First-principles data

compound	symmetry	case	theory	result
LiGaSTe	I212121	-	HISS	calculated E<sub>g</sub>^dir 3.366 eV; m<sub>h</sub>* (harmonic average over directions) 0.423 m_e
Si<sub>5</sub>C<sub>3</sub>Ge<sub>2</sub>	No. 119	+0.8% biaxial strain in the (001) plane	DFT-r2SCAN	average DOS within approximately ±0.2 eV of the Fermi level 0.142 states/eV per atom; average of the two in-plane principal stresses (tension taken as positive) 1.601 GPa
Sr<sub>2</sub>Ca<sub>2</sub>Cd<sub>2</sub>P<sub>2</sub>BiSb	No. 8	-	DFT-HSE06	calculated E<sub>g</sub>^dir 0.969 eV
Ca2Pt2Ga	Immm	on the lattice of Ca2Pt2Sn	DFT-HSE06	calculated band gap 0.00 eV